First-principles data

C on O's site with added H near the interface of amorphous HfO2 on amorphous InGaZnO4, 3.1 Å into the amorphous InGaZnO4 from interface 1
functional: r²SCAN
remark: one site in one model; includes a wider rearrangement of the stack; the passivant doesn't stay bonded at the defect; not checked against measurements
energy gain on capture of a free H atom (positive if bound) without change of the charge state -1: 4.32 eV